First-principles data

compound & symmetry & case & functional & remark & result & experimental value \\
\hline
LiSbSn2O6 & R3 & neutral Li-on-Sn antisite (site 1 of 2), 30-atom cell & PBE & doubtful & net spin magnetic moment per cell 0.125 Bohr magnetons; highest spin moment of any atom 0.031 Bohr magnetons & - \\
Ru & Fm-3m & neutral C interstitial, 27-atom cell & PBEsol & - & electronic DOS in a window of about ±0.4 eV centered on the Fermi energy 1.009 states/eV per atom & - \\
ZrSnS2Se2 & P3m1 & Br substituting for S (next to 3 Sn), 1 in 8 & PBE+D3(BJ) & - & lattice parameter a 3.745 Å; c-axis lattice parameter 12.00 Å; doped-site bond distance d$_{avg}$, averaged over the 3 nearest neighbours 2.879 Å; volumetric strain based on volume per atom 2.178 % & - \\
PtCuAl4 & I422 & - & r2SCAN & - & lattice parameter a 6.080 Å; c-axis lattice parameter 4.944 Å & - \\
(11$\bar{2}$0) AlGaInN$_{3}$ surface & #156 & 4.9 Å slab & HSE06@PBE & - & calculated E$_{g}$^dir 1.726 eV & - \\
LiSbSe2 & Cm & (010) surface, 5.7 Å film & HSE06@PBE & - & electron affinity χ 4.10 eV & - \\
AlGaO3 & R3c & neutral Al vacancy, 40-atom cell & r²SCAN+D4 & - & net spin magnetic moment per cell 3 Bohr magnetons; highest spin moment of any atom 0.526 Bohr magnetons & - \\
α-SnO & #129 & isolated sheet, N = 3 layers & LDA & - & ionization potential (IP) 4.55 eV & SnO (P4/nmm): ionisation energy = 4.65 eV (film, p-type, measured in air, photoelectron spectroscopy in air) \\
α-cristobalite SiO2 & P43212 & - & PBE & - & lattice parameter a 5.092 Å; c-axis lattice parameter 7.111 Å; mass density 2.165 g cm⁻³; mean nearest-neighbour (NN) spacing 1.625 Å; shortest nearest-neighbor distance 1.625 Å & a = 4.973, c = 6.926 Å (α-cristobalite), density = 2.3 g/cm³ (cristobalite, tetragonal) \\
SnSeS & P1 & sheet, 1 layer & PBE+D3(BJ) & doubtful & electron affinity χ 5.21 eV & - \\
Ga$_{3}$P$_{2}$N & #36 & - & MACE-MPA-0 (machine-learned potential) & - & polycrystalline transverse sound velocity 2.935 km s⁻¹; Debye temperature (elastic) 375.1 K & - \\
3R-MoSSe & #160 & isolated sheet, N = 2 layers & optB86b-vdW & doubtful & electron affinity χ 5.17 eV & - \\
MgZnO2 & R-3m & (11-20) surface, 7.6 Å film & LDA & - & ionization potential (IP) 5.05 eV & - \\
GeSb$_{2}$Se$_{4}$ & - & neutral Ge antisite on the Sb site (site 2 of 2) in a sheet, 28 atoms per supercell & rev-vdW-DF2 & - & out-of-plane distance between the outermost atoms 10.50 Å; average outward relaxation of the first-neighbor shell around the defect -0.041 Å; maximum host-atom displacement 0.169 Å & - \\
ZrHfS$_{6}$ & - & isolated sheet & vdW-DF2 & doubtful: it includes the strain energy of another functional's geometry & mixing energy relative to isostructural ZrS$_{3}$ and HfS$_{3}$ sheets -0.060 meV per atom & - \\
(100) AlGaP$_{2}$ surface & #31 & 3.8 Å slab & PBEsol & - & electron affinity χ 3.87 eV & - \\